zincblende GaP, Si dopant on a P site (Si_P), charge 0, spin 1/2, about Cs symmetry, nucleus: Ga with 1 Si at 2.36 Å and 3 P at 2.36 to 2.38 Å, 2.36 Å from the atom with the most spin by HSE (remark: probably depends on the cell's size; sensitive to the k-mesh; rough, as it's sensitive to the k-mesh; the isotropic part lacks core polarization) => isotropic ⁶⁹Ga hyperfine coupling a -39.2 MHz, axial ⁶⁹Ga hyperfine coupling b (A∥ = a + 2b) -0.72 MHz
silicon (100)-(2×1) with coadsorbed OH and H (one of each per dimer, non-alternating along the row) after replacement of OH with fluorine to a coverage of 3.4 × 10¹⁴ atoms/cm², recoil ejection of SiF from the surface, whole SiF group kicked along the outward surface normal, 3 Si–Si bonds to the surface, group's Si atom 1.51 Å below the topmost atom, 1.18 nm² cell, 0 K by r²SCAN (remark: on a coarse k-mesh that may miss the band edges) => computed band gap of the slab (before the kick) 1.56 eV
SiO2(101) (α-cristobalite, 4.9 single silanols/nm²), band of the torsion of OH bonded to Si (one mode per cell) at the reacting site before the step Hf-O-H* + GaMe3 → Hf-O-GaMe2* + CH4 (earlier: HfCl4 binds at O-H and loses Cl as HCl, then H2O replaces the grafted group's Cl with OH, releasing HCl (three times)), slab model with a cell area of 1.6 nm² by r²SCAN+rVV10 (remark: not checked against measurements) => infrared intensity (per cell, field normal to the surface) 24 km/mol
Mo (Im-3m, no. 229), substitutional Fe on the Mo site at the 1/2⟨111⟩ 71° mixed dislocation, 1/2⟨111⟩(110) slip system, dislocation line along ⟨111⟩, one defect every 8.1 Å along the dislocation by RPBE on PBEsol geometries (remark: the same calculation in r2SCAN missed its lab check in other metals) => binding energy to the dislocation (positive if they attract) 0.82 eV
silver at the symmetric [1-10] tilt boundary Σ3 (112) of fcc rhodium, dopant on Rh site, 1.41 dopant atoms/nm² by PBEsol + Landauer transport (remark: the same calculation in r2SCAN missed its lab check on pure metals' clean boundaries; may not be converged) => specific resistance added to the clean boundary's 0.018 fΩ m², specific resistance 0.404 fΩ m², mean electron reflection probability 48.1 %, Landauer conductance per area 1.191 ×10¹⁵ S/m²
clean Au(111), reaction N2H4 → NH2* + NH2* (dissociative adsorption), 1.16 nm² simulation cell by r²SCAN+rVV10 (remark: this method missed its lab check on barriers) => activation barrier (from the adsorbed state) 1.42 eV, transition-state energy (relative to the separated reactants) 0.55 eV, reverse barrier 0.05 eV
breaking of the Si-N bond in a cluster model of SiCN, SiF3-N(CH3)SiH3, on reaction with OH⁻ in the aqueous phase, microsolvated by 3 extra waters, 1 mol/L etchant, associative route by DLPNO-CCSD(T)/CBS//B3LYP-D4 plus ωB97M-V/SMD solvation (remark: this method missed its lab check; the change with temperature is unreliable; ωB97M-V's Si-N barriers are far below those from measured etch rates) => log10 of the Eyring rate per bond in s⁻¹ (80 °C, 1 mol/L of etchant) 4.9
adsorbed SiH4 reacting with adsorbed Br to give adsorbed SiH3 plus adsorbed HBr on the Si-terminated (110) surface of Mo3Si precovered with 7.4 Br per nm², periodic surface cell of 1.35 square nanometres by RPBE//rev-vdW-DF2 (remark: not checked against measurements; the layer rearranges into a higher form than its reference, and a lower one may exist; an adsorbed state may be short-lived) => reaction energy (each species adsorbed separately) 0.60 eV
short-circuited W(110)/wurtzite Zn0.67Mg0.33O(0001)/W(110) capacitor, 8 cation planes, ordered, zigzag minority-cation chains, bcc W matched to film, single domain by r²SCAN+rVV10 (remark: this method missed its lab check; the electrode is strained by up to 5.7%; an interface reacted; carriers spilled into the film in r2SCAN+rVV10, so barriers and fields reflect a pinned band edge, not the interface; includes any change in the interface's bonding) => change in the electron barrier on polarization switching (pointing away from the electrode minus toward it) -0.70 eV, effective screening length -0.036 Å
Al(CH3CH(CH2)CH3)(iPr-amd) adsorbed on Al/Cu-terminated η2-CuAl(001) (axes b < c < a), iPr-amd: N,N'-diisopropylacetamidinate by rev-vdW-DF2 (remark: this method missed its lab check) => formation energy (against Al(s), CH4(g), NH3(g) and H2(g)) 6.35 eV
rutile TiO2, F-F pair (F_O–F_O), charge 0, spin 1, about C2 symmetry, nucleus: O with 3 Ti at 1.87 to 2.02 Å, 2.02 Å from the atom with the most spin, mean of 2 alike by HSE (remark: the sign means little, as η is near 1) => quadrupole coupling eQVzz/h of ¹⁷O 1.29 MHz, field-gradient asymmetry η 0.93
unsupported (-111) nanosheet comprising 6 cationic layers of m-Hf0.5Zr0.5O2 (P21/c), Hf and Zr on alternating cation planes, unpassivated surfaces, 1 Be_Hf and 1 V_O per 44 Å² supercell, dopants in the first (outermost) cation layer by r²SCAN on r²SCAN+rVV10 geometries (remark: the same calculation in r2SCAN+rVV10 missed its lab check) => segregation energy from the film's middle (negative if favorable) -2.030 eV per Be